crystal & space group & functional & remark & result \\
\hline
Cd6S5Te & P3m1 & PET-OMat-S (machine-learned potential) & - & isotropic shear modulus μ (Hill approximation) 16.40 GPa; VRH Young's modulus 44.24 GPa; elastic stiffness constant C$_{11}$ 70.94 GPa; elastic stiffness constant C$_{12}$ 39.79 GPa; elastic stiffness constant C$_{13}$ 33.80 GPa; elastic stiffness constant C$_{33}$ 82.87 GPa \\
Sc4PAsBiSb & P2/m & PET-OMat-S (machine-learned potential) & - & isotropic shear modulus μ (Hill approximation) 36.20 GPa; VRH Young's modulus 93.28 GPa; maximum zone-centre phonon frequency ω$_{max}$ of the modelled cell 288.0 cm-1; formation energy referenced to the P2/m phases of Sc$_{4}$PAsSb$_{2}$ and Sc$_{4}$PAsBi$_{2}$ -1.277 meV/atom; isotropic Poisson ratio (VRH) 0.288; longitudinal sound speed in the polycrystalline material 4.659 km s⁻¹ \\
CdZn6O7 & R3m & PBEsol & - & isotropic shear modulus μ (Hill approximation) 33.75 GPa; VRH Young's modulus 93.53 GPa; elastic stiffness constant C$_{11}$ 193.2 GPa; elastic stiffness constant C$_{12}$ 108.4 GPa; elastic stiffness constant C$_{13}$ 99.05 GPa; elastic stiffness constant C$_{33}$ 230.6 GPa \\
Fe$_{2}$SrPAs & I4mm, No. 107 & PET-OMAD-S (machine-learned potential) & - & isotropic shear modulus μ (Hill approximation) 47.97 GPa; VRH Young's modulus 120.0 GPa; elastic stiffness constant C$_{11}$ 188.5 GPa; elastic stiffness constant C$_{12}$ 59.74 GPa; elastic stiffness constant C$_{13}$ 61.67 GPa; elastic stiffness constant C$_{33}$ 71.78 GPa \\
Ir$_{6}$WTa & P4/mmm, No. 123 & PET-OMat-S (machine-learned potential) & - & isotropic shear modulus μ (Hill approximation) 200.0 GPa; VRH Young's modulus 495.5 GPa; elastic stiffness constant C$_{11}$ 615.1 GPa; elastic stiffness constant C$_{12}$ 115.8 GPa; elastic stiffness constant C$_{13}$ 218.4 GPa; elastic stiffness constant C$_{33}$ 511.4 GPa \\
Zn$_{2}$HgBeMg$_{2}$TeS$_{5}$ & P1, No. 1 & PET-OMAD-S (machine-learned potential) & - & isotropic shear modulus μ (Hill approximation) 25.19 GPa; VRH Young's modulus 66.59 GPa; maximum zone-centre phonon frequency ω$_{max}$ of the modelled cell 510.4 cm-1; formation energy referenced to the C2 phases of Mg$_{2}$BeHgZn$_{2}$Te$_{6}$ and Mg$_{2}$BeHgZn$_{2}$S$_{6}$ 9.679 meV/atom; isotropic Poisson ratio (VRH) 0.322; longitudinal sound speed in the polycrystalline material 4.692 km s⁻¹ \\
AuCuPd$_{2}$Ba$_{4}$P$_{4}$ & Imm2, No. 44 & PET-OMat-S (machine-learned potential) & - & isotropic shear modulus μ (Hill approximation) 27.69 GPa; VRH Young's modulus 72.05 GPa; maximum zone-centre phonon frequency ω$_{max}$ of the modelled cell 269.1 cm-1; formation energy referenced to the P$\bar{6}$m2 phases of Ba$_{2}$PdCuP$_{2}$ and Ba$_{2}$PdAuP$_{2}$ -2.302 meV/atom; isotropic Poisson ratio (VRH) 0.301; longitudinal sound speed in the polycrystalline material 3.914 km s⁻¹ \\
Sn$_{4}$GeSe$_{5}$ & R$\bar{3}$m, No. 166 & PBEsol & - & isotropic shear modulus μ (Hill approximation) 33.74 GPa; VRH Young's modulus 84.70 GPa; elastic stiffness constant C$_{11}$ 100.0 GPa; elastic stiffness constant C$_{12}$ 27.86 GPa; elastic stiffness constant C$_{13}$ 44.46 GPa; elastic stiffness constant C$_{33}$ 85.39 GPa \\
AuRbS & Cmcm, No. 63 & PET-OMAD-S (machine-learned potential) & - & isotropic shear modulus μ (Hill approximation) 6.42 GPa; VRH Young's modulus 16.82 GPa; isotropic Poisson ratio (VRH) 0.309; longitudinal sound speed in the polycrystalline material 1.982 km s⁻¹; shear sound speed (polycrystalline) 1.042 km s⁻¹; θ$_{D}$ from elastic constants 112.4 K \\
Ga$_{2}$In$_{3}$Sb$_{5}$ & Cm, No. 8 & PET-MAD-S 1.6+D3(BJ) (machine-learned potential) & - & isotropic shear modulus μ (Hill approximation) 23.87 GPa; VRH Young's modulus 61.00 GPa; isotropic Poisson ratio (VRH) 0.278; calculated Vickers hardness (empirical relation) 3.605 GPa; longitudinal sound speed in the polycrystalline material 3.692 km s⁻¹; shear sound speed (polycrystalline) 2.049 km s⁻¹ \\
AuSbO$_{4}$ & I$\bar{4}$, No. 82 & MACE-MPA-0 (machine-learned potential) & doubtful: it relaxed to a cell whose proportions differ from the given one's by over 8% & isotropic shear modulus μ (Hill approximation) 15.17 GPa; VRH Young's modulus 38.48 GPa; elastic stiffness constant C$_{11}$ 85.12 GPa; elastic stiffness constant C$_{12}$ -16.74 GPa; elastic stiffness constant C$_{13}$ 18.29 GPa; elastic stiffness constant C$_{33}$ 40.75 GPa \\
SnAgHf & P6$_{3}$mc, No. 186 & MACE-MPA-0 (machine-learned potential) & - & isotropic shear modulus μ (Hill approximation) 44.24 GPa; VRH Young's modulus 115.2 GPa; elastic stiffness constant C$_{11}$ 161.5 GPa; elastic stiffness constant C$_{12}$ 80.51 GPa; elastic stiffness constant C$_{13}$ 73.65 GPa; elastic stiffness constant C$_{33}$ 112.5 GPa \\
CaMgSn2O6 & R3 & MACE-MPA-0 (machine-learned potential) & - & isotropic shear modulus μ (Hill approximation) 63.01 GPa; VRH Young's modulus 162.6 GPa; maximum zone-centre phonon frequency ω$_{max}$ of the modelled cell 609.0 cm-1; formation energy referenced to the R$\bar{3}$ phases of CaSnO$_{3}$ and MgSnO$_{3}$ 15.09 meV/atom; isotropic Poisson ratio (VRH) 0.290; longitudinal sound speed in the polycrystalline material 6.394 km s⁻¹ \\
HgGeSe & P3m1, No. 156 & PBEsol & - & isotropic shear modulus μ (Hill approximation) 11.91 GPa; VRH Young's modulus 31.20 GPa; elastic stiffness constant C$_{11}$ 50.00 GPa; elastic stiffness constant C$_{12}$ 8.30 GPa; elastic stiffness constant C$_{13}$ 23.51 GPa; elastic stiffness constant C$_{33}$ 35.52 GPa \\
W$_{2}$LaSi$_{2}$C & P4/mmm, No. 123 & PET-OMAD-S (machine-learned potential) & - & isotropic shear modulus μ (Hill approximation) 91.46 GPa; VRH Young's modulus 232.8 GPa; elastic stiffness constant C$_{11}$ 380.3 GPa; elastic stiffness constant C$_{12}$ 85.31 GPa; elastic stiffness constant C$_{13}$ 93.17 GPa; elastic stiffness constant C$_{33}$ 254.5 GPa \\
TaWVO$_{6}$ & P4$_{2}$nm, No. 102 & PET-OMat-S (machine-learned potential) & not the ground state & isotropic shear modulus μ (Hill approximation) 84.07 GPa; VRH Young's modulus 217.1 GPa; elastic stiffness constant C$_{11}$ 225.8 GPa; elastic stiffness constant C$_{12}$ 141.8 GPa; elastic stiffness constant C$_{13}$ 133.2 GPa; elastic stiffness constant C$_{33}$ 304.9 GPa \\
In$_{6}$P$_{3}$Sb$_{2}$As & C2/m, No. 12 & PET-OMat-S (machine-learned potential) & - & isotropic shear modulus μ (Hill approximation) 23.12 GPa; VRH Young's modulus 61.03 GPa; maximum zone-centre phonon frequency ω$_{max}$ of the modelled cell 221.3 cm-1; formation energy referenced to the C2/m phases of In$_{2}$PSb and In$_{2}$PAs 9.050 meV/atom; isotropic Poisson ratio (VRH) 0.320; longitudinal sound speed in the polycrystalline material 3.723 km s⁻¹ \\
Al$_{3}$GaN$_{3}$P & Amm2, No. 38 & PBEsol & - & isotropic shear modulus μ (Hill approximation) 82.65 GPa; VRH Young's modulus 209.6 GPa; isotropic Poisson ratio (VRH) 0.268; calculated Vickers hardness (empirical relation) 12.48 GPa; longitudinal sound speed in the polycrystalline material 8.459 km s⁻¹; shear sound speed (polycrystalline) 4.764 km s⁻¹ \\
Cu$_{3}$Pt & Pmmm, No. 47 & PET-OMAD-S (machine-learned potential) & - & isotropic shear modulus μ (Hill approximation) 52.38 GPa; VRH Young's modulus 142.9 GPa; isotropic Poisson ratio (VRH) 0.364; longitudinal sound speed in the polycrystalline material 4.347 km s⁻¹; shear sound speed (polycrystalline) 2.011 km s⁻¹; θ$_{D}$ from elastic constants 291.7 K \\
Pd$_{3}$Mo & I4/mmm, No. 139 & MACE-MPA-0 (machine-learned potential) & - & isotropic shear modulus μ (Hill approximation) 90.64 GPa; VRH Young's modulus 236.7 GPa; elastic stiffness constant C$_{11}$ 281.0 GPa; elastic stiffness constant C$_{12}$ 169.1 GPa; elastic stiffness constant C$_{13}$ 159.1 GPa; elastic stiffness constant C$_{33}$ 288.6 GPa \\
GaCaP & P4/nmm, No. 129 & SevenNet-l3i5 (machine-learned potential) & - & isotropic shear modulus μ (Hill approximation) 22.41 GPa; VRH Young's modulus 56.62 GPa; elastic stiffness constant C$_{11}$ 72.14 GPa; elastic stiffness constant C$_{12}$ 39.68 GPa; elastic stiffness constant C$_{13}$ 8.11 GPa; elastic stiffness constant C$_{33}$ 102.6 GPa \\
HgAgNaGeSSe$_{3}$ & P1, No. 1 & PBEsol & - & isotropic shear modulus μ (Hill approximation) 10.67 GPa; VRH Young's modulus 28.66 GPa; maximum zone-centre phonon frequency ω$_{max}$ of the modelled cell 357.1 cm-1; isotropic Poisson ratio (VRH) 0.343; longitudinal sound speed in the polycrystalline material 2.874 km s⁻¹; shear sound speed (polycrystalline) 1.404 km s⁻¹ \\
MoHfB$_{2}$ & Amm2, No. 38 & PET-OMAD-S (machine-learned potential) & - & isotropic shear modulus μ (Hill approximation) 174.1 GPa; VRH Young's modulus 417.4 GPa; isotropic Poisson ratio (VRH) 0.199; longitudinal sound speed in the polycrystalline material 6.511 km s⁻¹; shear sound speed (polycrystalline) 3.993 km s⁻¹; θ$_{D}$ from elastic constants 585.5 K \\
Ti3NbAl4 & C2 & PBEsol & - & isotropic shear modulus μ (Hill approximation) 70.58 GPa; VRH Young's modulus 178.3 GPa; isotropic Poisson ratio (VRH) 0.263; longitudinal sound speed in the polycrystalline material 7.026 km s⁻¹; shear sound speed (polycrystalline) 3.985 km s⁻¹; θ$_{D}$ from elastic constants 522.6 K \\